Au₂Ga₅Sr in C2/m by DFT (r2SCAN) → reflectance at 450 nm 67 %, reflectance at 550 nm 68 %, reflectance at 633 nm 67 %, reflectance at 650 nm 67 %
C14 LaOs₂ by DFT (r2SCAN) → reflectance at 450 nm 57 %, reflectance at 550 nm 62 %, reflectance at 633 nm 64 %, reflectance at 650 nm 64 %
La2Rh6GeB in Pmmn by DFT (r2SCAN) → reflectance at 450 nm 51 %, reflectance at 550 nm 52 %, reflectance at 633 nm 55 %, reflectance at 650 nm 56 %
BSe₄Y₅ in I4/m by DFT (r2SCAN) → reflectance at 450 nm 24 %, reflectance at 550 nm 21 %, reflectance at 633 nm 29 %, reflectance at 650 nm 30 %
Ca₄PdSn₈ in Pmm2 by DFT (r2SCAN) → reflectance at 450 nm 52 %, reflectance at 550 nm 61 %, reflectance at 633 nm 69 %, reflectance at 650 nm 71 %
IrMgSiZn in P6̄m2 by DFT (r2SCAN) → reflectance at 450 nm 44 %, reflectance at 550 nm 48 %, reflectance at 633 nm 45 %, reflectance at 650 nm 45 %
HfSbSc in I4/mmm by DFT (r2SCAN) → reflectance at 450 nm 38 %, reflectance at 550 nm 41 %, reflectance at 633 nm 48 %, reflectance at 650 nm 48 %
Nb₆SnZn in Cmmm by DFT (r2SCAN) → reflectance at 450 nm 55 %, reflectance at 550 nm 61 %, reflectance at 633 nm 61 %, reflectance at 650 nm 61 %
C₂Ga₂Ta₃Ti in P3m1 by DFT (r2SCAN) → reflectance at 450 nm 47 %, reflectance at 550 nm 46 %, reflectance at 633 nm 49 %, reflectance at 650 nm 50 %
Al₄Ru₃Zn in P4/mmm by DFT (r2SCAN) → reflectance at 450 nm 43 %, reflectance at 550 nm 52 %, reflectance at 633 nm 50 %, reflectance at 650 nm 50 %
AlCTa₂ in R3m by DFT (r2SCAN) → reflectance at 450 nm 46 %, reflectance at 550 nm 45 %, reflectance at 633 nm 49 %, reflectance at 650 nm 48 %
Ir₂O₆Pb in P3̄1m by DFT (r2SCAN) → reflectance at 450 nm 14 %, reflectance at 550 nm 16 %, reflectance at 633 nm 19 %, reflectance at 650 nm 21 %